La3AuGa2 (P4/mmm) by HSE06 => bulk modulus 57 GPa
CdPb2SSe2 (Cmc21) by PET-MAD-S 1.6 (machine-learned potential) => elastic Debye temperature 150.6 K
Al3BiInP3 (P3m1, #156), under 4.5 GPa by PET-MAD-S 1.6 (machine-learned potential) => volume 23.0 Å³/atom
2H-gold, uniaxial strain ε = -0.5% along [11-20] by GGA-PBEsol => density of states within about 0.2 eV of the Fermi level 0.297 states/eV per atom, mean Fermi velocity 12.91 10⁵ m/s
Ti-Zn-Al compound Ti3ZnAl2 (P4/mmm, #123) by MACE-MPA-0 (machine-learned potential) => elastic constant C44 110.8 GPa, Poisson's ratio (Hill average) 0.272, longitudinal speed of sound in a polycrystal 6.807 km/s, transverse speed of sound in a polycrystal 3.810 km/s, elastic Debye temperature 501.6 K
K5AuSb2 (potassium gold antimonide) (R-3m, #166) by MACE-MPA-0+D3(BJ) (machine-learned potential) => elastic constant C44 3.59 GPa, Poisson's ratio (Hill average) 0.327
In4Al3Sb3As4 (R3m) by r²SCAN => shear modulus (Hill average) 29.20 GPa, Young's modulus (Hill average) 74.53 GPa, elastic constant C11 98.11 GPa, elastic constant C12 35.52 GPa, elastic constant C13 30.30 GPa, elastic constant C33 111.3 GPa
STe2Zn3 (Imm2, #44) by r²SCAN => lowest optical phonon at the zone centre (negative if imaginary) 57.95 cm⁻¹, mean electronic relative permittivity 7.152, long-wavelength refractive index (mean over directions) 2.674
C2I4S2 (P21/c, #14) by LDA => volume 28.2 Å³/atom
Ni-Pt compound NiPt2 (I4/mmm, #139) by GGA-PBEsol => lowest optical phonon at the zone centre (negative if imaginary) 101.7 cm⁻¹
Mg2S2Se3TeZn4 (C2, #5) by GGA-PBEsol => bulk modulus 59 GPa
Al4P3As (I-42m), +1.2% uniaxial strain along [001] by DD-r²SCANH => theoretical smallest direct gap 2.453 eV
Y-Ru-Ni-Zn compound Y2RuNiZn (Imm2, #44), under biaxial strain of -2% in the (001) plane by PBEsol+DMFT => largest lasting moment of a d shell in the paramagnet 0.063 μB, largest instantaneous moment of a d shell 1.439 μB, mass enhancement of the quasiparticles 1.113
ordered W0.5Mo0.5Rh (Pmmm, #47) by r²SCAN => volume 14.6 Å³/atom
ordered Mg0.25Hg0.5Zn0.25Te (P3m1, #156) by HSE06 (remark: without LO-TO splitting) => highest zone-center phonon 261 cm-1
Cu2HgBr2I2 (P1) by TM => electron effective mass 0.22 m_e
AlB2N3 (Cm, #8), uniaxial strain ε = -1% along [100] by HSE06 => theoretical band gap 4.02 eV
ordered WTa0.5Nb0.5C2 (Pmmm, #47) by HSE06 => density of states within about 0.2 eV of the Fermi level 0.334 states/eV per atom
BGaInSb3 (Cm, #8) by GGA-PBEsol => density of states within about 0.2 eV of the Fermi level 0.055 states/eV per atom, shear modulus (Hill average) 33.99 GPa, Young's modulus (Hill average) 85.50 GPa, Poisson's ratio (Hill average) 0.258, Vickers hardness (empirical estimate) 5.132 GPa, longitudinal speed of sound in a polycrystal 4.194 km/s
Bi3Sb2Se (P-3m1, #164) by LDA => bulk modulus 64 GPa
Sc-V-Ru compound ScV3Ru4 (P4/mmm, #123) by r²SCAN => density of states within about 0.2 eV of the Fermi level 1.105 states/eV per atom
Ca-Ag-Cd compound Ca2AgCd (P4/mmm, #123), in the Ca2AgIn lattice by GGA-PBEsol => resistivity at 300 K 12.8 μΩ cm
Ba-Sc-Ag compound BaSc2Ag3 (P4/mmm, #123) by r²SCAN+SOC => formation energy -0.22 eV/atom
BrClCuLi4N (Imm2, #44) by r²SCAN+D3(BJ) => volume 15.9 Å³/atom
Fe-Co compound Fe2Co (P-3m1, #164), under biaxial strain of +1.5% in the (0001) plane by EAM (force field) => volume 11.7 Å³/atom
Mg-Zr-Co compound MgZrCo4 (F-43m, #216) by r²SCAN+rVV10 => magnetic moment 0.87 μB/atom
ordered Zn0.75Cd0.25 (R-3m, #166) by HSE06 (remark: doubtful) => density of states within about 0.2 eV of the Fermi level 0.261 states/eV per atom, mean Fermi velocity 12.43 10⁵ m/s
Ti-Pt-Ga compound Ti3Pt2Ga (P4/mmm, #123) by optB88-vdW => lowest optical phonon at the zone centre (negative if imaginary) 60.31 cm⁻¹
Al2P (P-3m1) by optB86b-vdW => density of states within about 0.2 eV of the Fermi level 0.401 states/eV per atom
Ti-Cu-Al compound Ti5CuAl4 (P4/mmm, #123) by r²SCAN => formation energy -0.38 eV/atom
ordered AlP0.2As0.2Sb0.6 (Imm2, #44) by r²SCAN (remark: without LO-TO splitting) => highest zone-center phonon 395 cm-1
Sc2PbSnO6 (scandium lead tin oxide) (R3, #146) by DD-r²SCANH => theoretical band gap 4.24 eV